{"compound": "clean Mo(110)", "system": "Mo atom (in MoO2; bonded to 2 O, and to 4 Mo of the surface) of the adsorbed product of the step MoO2Cl* → MoO2* + Cl* (earlier: MoO2Cl2 dissociates at its bond to Cl), coverage 0.89 per nm²", "method": "r2SCAN on r2SCAN+rVV10 geometries", "remark": "the product may have lower forms", "net Bader charge of the molybdenum atom in the ground state [e]": 0.76, "Bader charge of Mo with the core hole (hole charge included) [e]": 0.44, "screening electrons gained by the adsorbate with the core hole (Bader count, which overstates charge transfer)": 1.22}